## ordered VSnS2.5Se1.5 in Cm, atomically thin sheet, 1 layer
rVV10 results
remark: doubtful
work function: 5.76 eV

## (110) La2AsSe surface in P4/mmm, 9.1 Å film
HISS results
remark: doubtful
work function: 2.67 eV

## Sc4FeBi in C2/c, (001) surface, 10.3 Å film
GGA-PBEsol results
work function: 3.27 eV

## VPtB in Cmcm, (001) surface, 10.2 Å film
HSE06 hybrid DFT results
work function: 4.56 eV